{"compound": "ordered Ca0.5Sr0.5RuO3", "space_group": "Imm2", "method": "revPBE", "magnetization M [μB per atom]": 0.4}
{"compound": "Fe5Si3", "space_group": "P63/mcm", "system": "+2% biaxial strain in the (0001) plane, other dimensions held", "experiment": "unstrained Fe5Si3 (D8_8 (Mn5Si3 type), P63/mcm): saturation moment per atom = 0.606 μB (0 K)", "method": "PW91", "magnetization M [μB per atom]": 1.0}
{"compound": "FeHf2KO6", "space_group": "Amm2", "method": "DFT (r2SCAN)", "remark": "not the ground state", "magnetization M [μB per atom]": 0.5}
{"compound": "CoF9K3Ni2", "space_group": "C2/m", "method": "PBE+U", "magnetization M [μB per atom]": 0.1}
{"compound": "Co2MnRuSn2", "space_group": "P-3m1", "method": "DFT (LDA)", "magnetization M [μB per atom]": 0.9}
{"compound": "Nb3O8V", "space_group": "P2/m", "system": "biaxially strained by -3% in the (001) plane", "method": "DFT (PBE)", "magnetization M [μB per atom]": 0.2}
{"compound": "Fe3Mn", "space_group": "P4/mmm", "system": "biaxially strained by +3% in the (100) plane", "method": "DFT (PBEsol)", "magnetization M [μB per atom]": 1.8}
{"compound": "FeLaNi4", "space_group": "P-6m2", "method": "DFT (r2SCAN)", "magnetization M [μB per atom]": 0.7}
{"compound": "Mn2O9SrTa2", "space_group": "Cmc21", "method": "DFT (r2SCAN)", "magnetization M [μB per atom]": 0.6}
{"compound": "Mg2Gd5As6", "space_group": "Pbam", "method": "PBE+U", "magnetization M [μB per atom]": 2.8}
{"compound": "Ag6Mo", "space_group": "Fm-3m", "system": "uniaxial [111] strain of -0.5%", "method": "DFT (PBEsol)", "magnetization M [μB per atom]": 0.6}
{"compound": "Au3Gd2RbTe5", "space_group": "Cmcm", "method": "PBE+U", "magnetization M [μB per atom]": 0.0}
{"compound": "Eu2Ga6Ni9Y", "space_group": "P6/mmm", "method": "PBE+U", "magnetization M [μB per atom]": 0.8}
{"compound": "Mn2AlB2 MAB phase", "space_group": "Cmmm", "system": "+2.4% uniaxial strain along [100]", "method": "PW91", "magnetization M [μB per atom]": 0.1}
{"compound": "Se2V", "space_group": "P-3m1", "system": "sheared by +6.75% between the [11-20] and [1-100] axes", "method": "PBE+D3(BJ)", "magnetization M [μB per atom]": 0.0}
{"compound": "Cr5N6Ta", "space_group": "Cm", "system": "moments aligned ferromagnetically", "method": "DFT (PBE)", "magnetization M [μB per atom]": 0.1}
{"compound": "O4TaV", "space_group": "Cmmm", "system": "biaxially strained by -0.8% in the (001) plane", "method": "DFT (PBE)", "magnetization M [μB per atom]": 0.3}
{"compound": "Se4VZr", "system": "two-dimensional crystal", "method": "DFT (LDA)", "magnetization M [μB per atom]": 0.2}
{"compound": "F4MnRb2", "space_group": "I4/mmm", "system": "biaxially strained by -0.75% in the (001) plane", "method": "DFT (PBEsol)", "magnetization M [μB per atom]": 0.0}
{"compound": "AgCoCu2", "space_group": "C2/m", "system": "biaxially strained by +3% in the (001) plane", "method": "DFT (PBE)", "magnetization M [μB per atom]": 0.4}
{"compound": "FePdPt2", "space_group": "P4/mmm", "method": "LDA (VWN)", "remark": "not the ground state", "magnetization M [μB per atom]": 1.1}
{"compound": "Li6CoSb2", "space_group": "P-62m", "method": "DFT (PBEsol)", "magnetization M [μB per atom]": 0.1}
{"compound": "Pt2MnGa", "space_group": "Fm-3m", "system": "on the lattice of Co2MnGa", "method": "DFT (PBEsol)", "magnetization M [μB per atom]": 0.9}
{"compound": "CrN3Ti2", "space_group": "Immm", "system": "sheared by +4.5% between the [100] and [010] axes", "method": "DFT (PBE)", "magnetization M [μB per atom]": 0.3}